formula, symmetry, functional, result
C1 F2 Sc1 Y1, "P3m1, #156", r2SCAN meta-GGA, Sc–F nearest-neighbor distance 2.26 Å; Y–F nearest-neighbor distance 2.33 Å; Sc–C nearest-neighbor distance 2.38 Å
As1 Li1 O4 Rb2, "Cmc21, #36", r2SCAN meta-GGA, G 13.6 GPa; E 36.6 GPa; ν 0.34; density 3.93 g cm⁻³; bulk modulus 38.5 GPa; universal anisotropy index (5G_V/GR + KV/KR − 6) 1.7
Au2 Sn1 Tm2, "P42/mnm, #136", r2SCAN meta-GGA, Tm 5d PDOS per atom integrated over occupied states 2.2; occupied Tm 5d band center relative to the Fermi level -3.01 eV; Au 5d PDOS per atom integrated over occupied states 9.5; occupied Au 5d band center relative to the Fermi level -5.46 eV; Sn 5s PDOS per atom integrated over occupied states 1.5; occupied Sn 5s band center relative to the Fermi level -7.60 eV
Al4 Ga1 Pt1, "I41/amd, #141", r2SCAN meta-GGA, Pt 5d PDOS per atom integrated over occupied states 9.0; occupied Pt 5d band center relative to the Fermi level -4.81 eV; Ga 4s PDOS per atom integrated over occupied states 1.0; occupied Ga 4s band center relative to the Fermi level -7.35 eV; Ga 4p PDOS per atom integrated over occupied states 2.7; occupied Ga 4p band center relative to the Fermi level -3.65 eV